Q: What does r²SCAN give for the N-O pair (Nᵢ–Oᵢ) in diamond cubic silicon (total magnetic moment 1 μB for q = 0 and 0 μB for q = -1) (remark: one charge is never the lowest (negative U))?
A: The mass-weighted atomic displacement between the relaxed 0 and -1 charge states is 2.15 amu^½ Å and the largest shift in atomic position between the relaxed 0 and -1 charge states is 0.28 Å.

Task: estimate the LAK with a full core hole on r2SCAN geometries result for an O atom (neighbours Ga at 1.85 Å (which has 4 O), Ga at 1.93 Å (5 O), Zn at 2.12 Å (4 O), In at 2.25 Å (6 O); 3.6 Å from the defect) at an O vacancy (charge 0; the missing O was bonded to 2 In and 1 Ga; nearest metals In at 1.7 Å, In at 1.8 Å, Ga at 2.2 Å, Ga at 2.9 Å and In at 3.4 Å) in amorphous InGaZnO₄ with a low mass density of 5.24 g cm⁻³ (remark: such values missed their lab check; a learned potential made the glass).
Answer: O K-edge NEXAFS onset shift referenced to the same atom without the defect -0.25 eV and O K-edge XAS spectral centroid relative to that of the same atom in the absence of the defect 0.37 eV

Task: estimate the PBEsol at r2SCAN's lattice result for Be on Ga's site next to interstitial F in wurtzite GaN (P63mc) (charge -1, Cs symmetry).
Answer: d(Be–F) at the defect 1.551 Å

Q: What does r2SCAN molecular dynamics give for the recoil ejection of Ru from the surface of Ru(0001), with a quarter layer of O in hcp hollows (2×2) (0 K, 1.01 nm² cell, one trajectory: Ru kicked outward along the normal with 8.108 eV, 9 Ru-Ru bonds to the surface, 1.23 Å below the topmost atom)?
A: The magnetisation integrated within the Ru's atomic spheres at t = 142.87 fs is 3.27 μB and the magnetisation integrated within the Ru's atomic spheres at t = 181.87 fs is 3.35 μB.